Simulation summary

## rocksalt thorium nitride
PBEsol results
bulk modulus: 193 GPa
measured: bulk modulus 175 GPa (298 K)

## intermetallic GdRuGa₃ (No. 221)
r²SCAN+rVV10 results
V/N: 17.4 Å^3/atom

## scandium hafnium nitride Sc₄HfN₅ (No. 139), (001) face
r²SCAN results
work function Φ: 2.51 eV

## CdSbP (C2)
perturbation theory (r²SCAN) results
high-frequency dielectric constant used as input to AMSET: 15.7

## Fe7Ti3O15 (Cc)
r²SCAN+U results
calculated smallest direct band-gap energy Eg,dir: 0.87 eV

## Er2CuS (Cmcm)
r²SCAN results
remark: 4f levels left out
calculated band gap: 0.00 eV

## gold selenide AuSe₂ (No. 11)
HSE06 results
calculated band gap: 0.32 eV

## Hf4CoGa (P4/mcc)
r²SCAN results
shear modulus μ: 33 GPa
Young's modulus E: 92 GPa